[r2SCAN] ZrN in Fm-3m, in tension along [100], other stresses relaxed (remark: past the first instability in r2SCAN): min. Zr-N distance at max. stress (neighbors defined at zero strain) = 2.25 Å, length of the longest original Zr–N bond at the stress maximum = 2.58 Å
[PBE0-D3(BJ)] gaseous Zr(NMe2)3(NSi2H6), NSi2H6: disilylamido: min. d(Zr-N) (central atom–ligand) = 2.029 Å, longest center-to-ligand Zr-N distance = 2.117 Å, q(Zr) of the central atom, IAO = 1.39 e, net Bader charge on the Zr center = 2.39 e
[PBE0-D3(BJ)] gaseous Zr(NMe2)3(dmp), dmp: 3-dimethylaminopropyl: min. d(Zr-N) (central atom–ligand) = 2.050 Å, longest center-to-ligand Zr-N distance = 2.583 Å, central-atom-to-ligand Zr-C distance = 2.285 Å, q(Zr) of the central atom, IAO = 1.34 e, net Bader charge on the Zr center = 2.35 e